PET-MAD-S 1.6 (machine-learned potential) predicts that Sn2NaRbCl6 [R3, #146] has a lowest optical phonon frequency at Γ (imaginary shown as negative) of 43.00 1/cm.
rev-vdW-DF2 predicts that orthorhombic NiGe [Pnma] has a mean density of states in a window of roughly ±0.2 eV centred on EF of 0.321 states/eV per atom.
MACE-MPA-0 (machine-learned potential) predicts that ZnIrBa2N [P4/mmm, #123] (+2% [110] uniaxial strain) (remark: without LO-TO splitting) has an ω_max(Γ) of 454 1/cm.
DFT-PBEsol gives AlIrLa [P-62m, #189] a volume per atom of 20.3 A^3/atom.